Within PBE, Zr substituting for Nb in NbVN2 in P-6m2 (25% Zr) (remark: doubtful) is found to have a density of states within about 0.4 eV of the Fermi level of 0.306 states/eV per atom.

A neutral missing Ga atom (next to 3 P and 1 Sb) in Ga3PAsSb in P3m1, #156 (24-atom cell) was studied in LDA, where its density of states within about 0.4 eV of the Fermi level equals 0.148 states/eV per atom.

Within PBEsol, a substitutional S impurity at the N site in WC-type NbN (1 in 18) is found to have a density of states within about 0.4 eV of the Fermi level of 0.115 states/eV per atom.

Within r2SCAN, a neutral missing S atom in a sheet of TiSSe (36-atom cell) (remark: doubtful) is found to have a density of states within about 0.4 eV of the Fermi level of 0.273 states/eV per atom, a spin polarisation near the Fermi level of 32.81 % and a net spin moment of the cell of 1.731 μB.

C substituting for N (next to 3 Al and 1 In) in InAl2N2P in P3m1 (25% C) was studied in PBEsol, where its density of states within about 0.4 eV of the Fermi level equals 0.189 states/eV per atom.

B1 ZrN was studied in AM05, where its density of states within about 0.4 eV of the Fermi level equals 0.322 states/eV per atom.

Au substituting for Ag (site 2 of 2) in Ag3O4 in P21/c (8.33% Au) was studied in PBEsol (remark: doubtful), where its density of states within about 0.4 eV of the Fermi level equals 0.410 states/eV per atom.

Mg substituting for Ni (4-fold site) in Ni3S4 in I41/amd (1 in 12) was studied in PBEsol, where its density of states within about 0.4 eV of the Fermi level equals 0.611 states/eV per atom.

A neutral missing Te atom in Sn2S2SeTe in P3m1, #156 (24-atom cell) was studied in PBE+D3(BJ), where its density of states within about 0.4 eV of the Fermi level equals 0.295 states/eV per atom.

Ga3AlN3P in P3m1, #156 was studied in PBEsol+D3, where its density of states within about 0.4 eV of the Fermi level equals 0.065 states/eV per atom.

Within PBEsol, a substitutional B impurity at the C site (site 2 of 2) in HfTa2C3 in Immm, #71 (6.67% B) is found to have a density of states within about 0.4 eV of the Fermi level of 0.270 states/eV per atom.

Sr2Cu6P5 in Fmmm was studied in r2SCAN, where its density of states within about 0.4 eV of the Fermi level equals 0.196 states/eV per atom.

Within LDA, a neutral As antisite on the Zn site in ZnSiPAs in R3m, #160 (28-atom cell) is found to have a density of states within about 0.4 eV of the Fermi level of 0.176 states/eV per atom.

A neutral Ge-on-C antisite in Si3CGe2 in Cm (30-atom cell) was studied in GFN1-xTB (tight binding), where its density of states within about 0.4 eV of the Fermi level equals 0.082 states/eV per atom.

Se substituting for Te (next to 1 La and 4 Lu) in a sheet of LuLaTe6 (under +2.4% of biaxial strain in its plane, 16.7% Se) was studied in LDA+SOC (remark: doubtful), where its density of states within about 0.4 eV of the Fermi level equals 0.310 states/eV per atom.

Ta2WCo9 in R3m, #160 was studied in r2SCAN, where its density of states within about 0.4 eV of the Fermi level equals 0.820 states/eV per atom.